DFT results

r2SCAN predicts that monoclinic UB₆O₁₂ in P2₁/c, no. 14 has a density of 2.41 g/cm³, an energy above competing phases of 33 meV/atom and a cohesive energy of 6.70 eV/atom.

r2SCAN+rVV10 predicts that monoclinic Rb₂Ge₂S₅ in C2/c, no. 15 has a density of 3.09 g/cm³, an energy above competing phases of -39 meV/atom and a cohesive energy of 3.72 eV/atom. In experiments on Rb2Ge2S5 (monoclinic), the density is 3.11 g/cm³ (calculated from lattice parameters, X-ray).

r2SCAN+rVV10 gives BaRhPd7Bi24 in R3 a density of 10.41 g/cm³, an energy above competing phases of 25 meV/atom, a cohesive energy of 3.25 eV/atom and a states at Fermi level of 0.57 per eV per atom.

r2SCAN+D4 gives rhombohedral GST124 a density of 6.29 g/cm³. Experiment gives it a density of 6.467 g/cm³ (stable, layered, calculated from lattice parameters).

r2SCAN predicts that Zr5Sn3N in P63/mcm has a density of 7.67 g/cm³, an energy above competing phases of -14 meV/atom, a cohesive energy of 5.71 eV/atom and a states at Fermi level of 0.50 per eV per atom.

r2SCAN predicts that monoclinic SbO(PO₄) in C2/c, no. 15 has a density of 4.43 g/cm³, an energy above competing phases of -105 meV/atom and a cohesive energy of 4.82 eV/atom.

r2SCAN gives tetragonal TlInGa₂N₄ in I4̄2m, no. 121 a density of 7.75 g/cm³, an energy above competing phases of 290 meV/atom and a cohesive energy of 3.71 eV/atom.

r2SCAN predicts that PdTl2 in I4/mmm has a density of 12.33 g/cm³, a cohesive energy of 2.83 eV/atom and a states at Fermi level of 0.44 per eV per atom.

r2SCAN+rVV10 gives triclinic CsNbWO₅F₂ in P1, no. 1 a density of 5.43 g/cm³, an energy above competing phases of 18 meV/atom and a cohesive energy of 6.03 eV/atom.

r2SCAN predicts that HfAl2Si in I-4m2 has a density of 6.75 g/cm³, a cohesive energy of 4.93 eV/atom and a states at Fermi level of 0.229 per eV per atom.

r2SCAN+rVV10 gives orthorhombic Zr₂N₂Po in Pnma, no. 62 a density of 7.37 g/cm³, an energy above competing phases of 48 meV/atom and a cohesive energy of 6.38 eV/atom.

r2SCAN+rVV10 gives AuSbO4 in P2/m a density of 7.97 g/cm³, an energy above competing phases of 46 meV/atom and a cohesive energy of 3.90 eV/atom.

r2SCAN+rVV10 gives monoclinic SrY₂Te₄ in P2/m, no. 10 a density of 5.06 g/cm³, an energy above competing phases of 17 meV/atom and a cohesive energy of 4.72 eV/atom.

PBEsol gives monoclinic magnesium niobate in C2, no. 5 a density of 4.55 g/cm³ and an energy above competing phases of 66 meV/atom. When MgNb2O6 (magnocolumbite, Pbcn) is measured, the density is 4.99 g/cm³.

PBEsol gives cubic Zr₄ON₃ in Pm3̄m, no. 221 a density of 7.47 g/cm³, an energy above competing phases of 70 meV/atom and a states at Fermi level of 0.36 per eV per atom.

r2SCAN gives tetragonal MgPtMoO₆ in P4̄2₁m, no. 113 a density of 6.99 g/cm³, an energy above competing phases of 60 meV/atom and a cohesive energy of 5.15 eV/atom.